MACE-MPA-0 (machine-learned potential) predicts that SnPbSi6 [P-42m] (remark: without LO-TO splitting) has a highest phonon wavenumber at q = 0 (without LO–TO splitting) of 389 cm^-1.
GGA-PBE gives CsTlI2 [P-3m1] (remark: without LO-TO splitting) a highest phonon wavenumber at q = 0 (without LO–TO splitting) of 64 cm^-1.
MACE-MPA-0 (machine-learned potential) predicts that Ir5La [P6/mmm] (remark: without LO-TO splitting) has a highest phonon wavenumber at q = 0 (without LO–TO splitting) of 171 cm^-1.
MEAM (force field) predicts that Ni2Fe [I4/mmm] (remark: without LO-TO splitting) has a highest phonon wavenumber at q = 0 (without LO–TO splitting) of 281 cm^-1.
GGA-PBEsol predicts that FeCoMn2 [P4/mmm] (remark: without LO-TO splitting) has a highest phonon wavenumber at q = 0 (without LO–TO splitting) of 310 cm^-1.
PET-OMat-S (machine-learned potential) predicts that CuAuSb2 [P-3m1] (remark: without LO-TO splitting) has a highest phonon wavenumber at q = 0 (without LO–TO splitting) of 178 cm^-1.
LDA gives NbTaP2 [Imm2] (remark: without LO-TO splitting) a highest phonon wavenumber at q = 0 (without LO–TO splitting) of 404 cm^-1.
r²SCAN predicts that InPdY [F-43m] (remark: without LO-TO splitting) has a highest phonon wavenumber at q = 0 (without LO–TO splitting) of 154 cm^-1.
SevenNet-0 (machine-learned potential) predicts that cadmium sulphite (CdSO3) [P21/m] (fixed PbSO3 cell) (remark: without LO-TO splitting) has a highest phonon wavenumber at q = 0 (without LO–TO splitting) of 916 cm^-1.
GGA-PBEsol predicts that quartz-type beryllium difluoride [P3121] (remark: without LO-TO splitting) has a highest phonon wavenumber at q = 0 (without LO–TO splitting) of 867 cm^-1.
MACE-MPA-0 (machine-learned potential) predicts that Al2LuScO6 [I-42m] (remark: without LO-TO splitting) has a highest phonon wavenumber at q = 0 (without LO–TO splitting) of 835 cm^-1.
GGA-PBE gives Ge5SiN8 [I-4] (remark: without LO-TO splitting) a highest phonon wavenumber at q = 0 (without LO–TO splitting) of 843 cm^-1.
MACE-MPA-0 (machine-learned potential) predicts that HgCdSSe [R3m] (uniaxial strain ε = -1.5% along [0001]) (remark: without LO-TO splitting) has a highest phonon wavenumber at q = 0 (without LO–TO splitting) of 241 cm^-1.
GGA-PBEsol gives Pt2ThSi2 [P4/nmm] (biaxial ε∥ = -2%, (001) plane) (remark: without LO-TO splitting) a highest phonon wavenumber at q = 0 (without LO–TO splitting) of 391 cm^-1.
PET-OMat-S (machine-learned potential) predicts that cubic titanium(II) hydride (remark: without LO-TO splitting) has a highest phonon wavenumber at q = 0 (without LO–TO splitting) of 1272 cm^-1.
r²SCAN predicts that Hg4Se3Te [Pmm2] (remark: without LO-TO splitting) has a highest phonon wavenumber at q = 0 (without LO–TO splitting) of 166 cm^-1.